Compound & Space group & System & Method & Remark & Result \\
\hline
CuO₄RhZn & Imma & Au_Zn center, substituted fraction x = 1/4 & r2SCAN & - & D(E) averaged from about 0.4 eV below to about 0.4 eV above EF 0.590 states/eV per atom \\
Hf3Zr9Mo3C14F & Cm & - & r2SCAN+SOC & - & D(E) averaged from about 0.4 eV below to about 0.4 eV above EF 0.257 states/eV per atom \\
B₂In₃Rh₆Sn₂ & P6̄2m & - & MS-B86bl & - & D(E) averaged from about 0.4 eV below to about 0.4 eV above EF 0.351 states/eV per atom \\
MoNb₁₄Ta & P4/mmm & - & r2SCAN+SOC & - & D(E) averaged from about 0.4 eV below to about 0.4 eV above EF 1.307 states/eV per atom \\
CV₂ & P3̄m1 & Zr_V center, substituted fraction x = 1/18 & MS-B86bl & - & D(E) averaged from about 0.4 eV below to about 0.4 eV above EF 0.590 states/eV per atom \\
ZnV2O4 & R3m & neutral V vacancy (4-fold site), 28-atom cell & PBEsol & - & D(E) averaged from about 0.4 eV below to about 0.4 eV above EF 0.489 states/eV per atom; DOS spin polarization near EF 80.11 %; total spin moment ms of the cell 11 μB; largest local spin magnetic moment μ_spin 1.436 μB \\
YNi4InAl2 & C2/m & - & PBEsol & - & D(E) averaged from about 0.4 eV below to about 0.4 eV above EF 0.620 states/eV per atom \\
Au9AgIn2 & P4/mmm & - & MS-PBEl & - & D(E) averaged from about 0.4 eV below to about 0.4 eV above EF 0.317 states/eV per atom \\
Au₅In & R32 & Sn_In center, substituted fraction x = 1/4 & HSE06 & doubtful & D(E) averaged from about 0.4 eV below to about 0.4 eV above EF 0.266 states/eV per atom \\
Al₅Ni₂Pt₂Ru & P4mm & - & HSE12s & - & D(E) averaged from about 0.4 eV below to about 0.4 eV above EF 0.267 states/eV per atom \\
Y3Pd8Cu & Cm & - & optB88-vdW & - & D(E) averaged from about 0.4 eV below to about 0.4 eV above EF 0.522 states/eV per atom \\
Pt8Ag & I4/mmm & - & PBEsol & - & D(E) averaged from about 0.4 eV below to about 0.4 eV above EF 1.037 states/eV per atom \\
IrSiTa & Pnma & Nb_Ta center, substituted fraction x = 1/8 & PBEsol & - & D(E) averaged from about 0.4 eV below to about 0.4 eV above EF 0.326 states/eV per atom \\
V4GeSe8 & F-43m & Ga substituting for Ge, 1 in 4 & PBEsol & - & D(E) averaged from about 0.4 eV below to about 0.4 eV above EF 0.493 states/eV per atom; DOS spin polarization near EF -13.56 %; largest local spin magnetic moment μ_spin 1.032 μB \\
ordered Ta₀.₂₅Nb₀.₇₅Se₂ & P3̄m1 & - & vdW-DF-cx & - & D(E) averaged from about 0.4 eV below to about 0.4 eV above EF 0.556 states/eV per atom \\
Ir₃Sc₅ & P1̄ & Ti_Sc center (site 2 of 3), substituted fraction x = 1/20 & MS-B86bl & - & D(E) averaged from about 0.4 eV below to about 0.4 eV above EF 0.728 states/eV per atom \\